DFT results

crystal; symmetry; system; method; result
orthorhombic CeTh2O6; Immm; +0.8% uniaxial strain along [001]; MACE-MPA-0 (machine-learned potential); "E(ε) − E(0) 0.540 meV/atom; longitudinal stress in uniaxial tension (+) or compression (−) 1.494 GPa"
tetragonal NbHf3O8; P-4m2; +1% biaxial strain in the (001) plane; PET-OMat-S (machine-learned potential); "E(ε) − E(0) 3.749 meV/atom; average in-plane stress (tensile positive) 5.307 GPa"
Tl2O; -; 2D form, -1.5% biaxial strain in its plane; PBE+SOC; "E(ε) − E(0) 2.217 meV/atom; avg. in-plane σ2D (tension > 0) -0.649 N/m"
monoclinic Sc3Y2N5; C2/m; +1% biaxial strain in the (100) plane; PET-MAD-S 1.6+D3(BJ) (machine-learned potential); "E(ε) − E(0) 3.077 meV/atom; average in-plane stress (tensile positive) 3.868 GPa"